DFT results

compound  symmetry  system  functional  remark  substitutional energy [eV]
CdSiH6  No. 148  Ga_Si, 1 in 4  DFT-PBE  doubtful  1.16
SnSi4  Cm  Al substituting for Sn (site 2 of 2), 1 in 6  DFT-PBEsol  -  0.03
Al2PAs  No. 156  Se_P, under +1.2% of biaxial strain in the (0001) plane, 1 in 9  PBEsol+D3(BJ)  doubtful: it includes the strain energy of another functional's geometry  0.42
β-GaSe  P63/mmc  Zn substituting for Ga, under -0.8% of biaxial strain in the (0001) plane, 1 in 16  MACE-MPA-0+D3(BJ) (machine-learned potential)  -  0.60
InSbSeTe2  No. 160  I_Te (6-fold site), 1 in 14  PBE+D3  doubtful: it includes the strain energy of another functional's geometry  -0.84
Pt2Si  I4/mmm  Au substituting for Pt, 1 in 16  DFT-PBEsol  -  1.34
HfSiC2  No. 186  Sb_Si, under +0.8% of biaxial strain in the (0001) plane (on the ordered crystal's own axes), 1 in 8  DFT-PBEsol  -  2.36
InScY2N4  No. 119  Si_In, 1 in 4  PET-MAD-S 1.6 (machine-learned potential)  -  -0.34
Nb4TaHfN6  No. 6  P_N (next to 1 Hf, 3 Nb and 2 Ta), 1 in 12  DFT-PBE  doubtful: it includes the strain energy of another functional's geometry  3.21
TiSiC2  No. 156  Al_Ti, 1 in 9  PET-MAD-S 1.6 (machine-learned potential)  -  1.19
t-elemental selenium  -  Br_Se, 1 in 27  PBE+D3(BJ)  doubtful  0.14
molybdenum(IV) telluride (MoTe2)  -  Sb_Te in a sheet, 1 in 24  DFT-PBEsol  -  1.24
fluorite-type lutetium dihydride  No. 225  Ti_Lu, 1 in 8  DFT (r2SCAN)  -  1.17
V3As2Se3  No. 189  Te_As, 1 in 6  MACE-MPA-0 (machine-learned potential)  not the ground state; doubtful: it relaxed to a cell whose proportions differ from the given one's by over 8%  -0.31
Al2CuMg  No. 63  Cd_Mg, 1 in 12  DFT-PBEsol  -  0.61
antifluorite dimagnesium plumbide  -  Cu_Mg, 1 in 16  DFT (r2SCAN)  doubtful  1.17